LaCo2Al9 in I4_1/amd, (110) slab, non-spin-polarized
functional: r2SCAN
work function: 3.87 eV

Sr4Bi2Te in I-42d
functional: r2SCANh
volume: 36.9 Å³ per atom

SrPoO3 in P2_12_12_1
functional: r2SCAN
volume: 16.6 Å³ per atom

LiTi9Ta4NS25 in P3
functional: r2SCAN
formation energy: -1.42 eV per atom

V2Ge2N in P6_3/mmc
functional: r2SCAN
density: 6.64 g/cm³
energy above competing phases: 132 meV/atom
cohesive energy: 4.93 eV/atom
states at Fermi level: 0.52 per eV per atom

Ba4Hf2C2O7 in P4/nmm
functional: HSE06
calculated band gap: 4.28 eV

AgMg2InTe4 in I-42m
functional: r2SCAN+rVV10
volume: 33.4 Å³ per atom

Ac3CuSiSe7 in P63
functional: an optimally tuned hybrid (PBE-based)
tuned share of exact exchange at short range: 34.0 %
spread of the Wannier function that it's tuned on: 2.89 Å²

LuBi2Cu3O3Se3 in Pmmn, (201) slab
functional: r2SCAN
surface energy: 0.53 J/m²

BiSb3S6 in P21/m
functional: r2SCAN+rVV10
bulk modulus: 34 GPa

CuBe7Zn4 in R-3m
functional: r2SCAN
density: 5.31 g/cm³
energy above competing phases: 35 meV/atom
cohesive energy: 3.04 eV/atom
states at Fermi level: 0.21 per eV per atom

Ba5Bi2Te2 in R-3m
functional: HSE06
calculated least direct gap: 1.70 eV
calculated band gap with spin-orbit coupling: 1.21 eV

ThAu2Si2 in I4/mmm
functional: r2SCAN
density: 11.83 g/cm³
energy above competing phases: 2 meV/atom
cohesive energy: 5.00 eV/atom
states at Fermi level: 0.30 per eV per atom

purple plague (AuAl2) in Fm-3m
functional: r2SCAN
shear modulus: 43 GPa
Young's modulus: 114 GPa

BaB5C2N2H3 in Cm
functional: r2SCAN
formation energy: -0.66 eV per atom

LaCuO2 in P6_3/mmc
functional: PBEsol
shear modulus: 27 GPa
Young's modulus: 74 GPa

YNi4Ge in P6_222, (10-10) slab
functional: r2SCAN
remark: on the Y3Ni2Ge side of (10−10)
barrier to splitting gaseous NH3 in r2SCAN: 0.00 eV

K2Cu2HfTe4 in C2/m
functional: r2SCAN
calculated band gap: 0.00 eV

AgGa11O17 in Cmcm
functional: r2SCAN
density: 5.55 g/cm³
energy above competing phases: 45 meV/atom
cohesive energy: 4.79 eV/atom

Li2Sn3O7 in P-1
functional: r2SCAN+rVV10
bulk modulus: 79 GPa

KScO2 in R-3m
functional: r2SCAN+rVV10
density: 3.57 g/cm³
energy above competing phases: -126 meV/atom
cohesive energy: 5.80 eV/atom
measured: density = 3.46 g/cm³ (α-NaFeO2 type, powder)

NbRhSn in F-43m
functional: r2SCANh
formation energy: -0.67 eV per atom

B5C2N5 in Cc
functional: r2SCAN+rVV10
volume: 8.8 Å³ per atom

Rb3TaO4 in Pnma, H at an interstitial site
functional: derived from HSE06, and from the study of a defect (r2SCAN, against HSE06's band edges)
formation energy of H⁺ at hydrogen's donor level: 1.53 eV

Ti3Cu2ZnGa6 in P4/mmm
functional: r2SCAN+rVV10
bulk modulus: 130 GPa

V10FeAl in P-3m1
functional: r2SCAN
volume: 13.4 Å³ per atom

Ni6Pt10B in I4/mmm
functional: r2SCAN
formation energy: -0.08 eV per atom

double perovskite Ca3TeO6
functional: HSE06
calculated least direct gap: 5.88 eV

Si16C15O in Pm, (010) slab
functional: r2SCAN
surface energy: 2.27 J/m²

Bi2Te3O12 in C2/c
functional: r2SCAN
bulk modulus: 84 GPa

Al3VO6 in P1
functional: r2SCAN+U
bulk modulus: 244 GPa

K2AgSbS3 in P2_13
functional: r2SCAN+rVV10
density: 3.48 g/cm³
energy above competing phases: 25 meV/atom
cohesive energy: 3.27 eV/atom